DFT results

- low-density a-InGaZnO4 (ρ = 5.53 g/cm³), Ga atom (bonded to 5 O; 2.63 Å from the defect) at interstitial H (charge +1; as a hydroxyl; nearest metals In at 2.6 Å, Ga at 2.6 Å, In at 3.0 Å, Ga at 3.0 Å and Zn at 3.5 Å): LAK on r2SCAN geometries (remark: such values missed their lab check; a learned potential made the glass; includes a lasting rearrangement of the glass) ⁷¹Ga quadrupolar coupling constant C_Q -18.0 MHz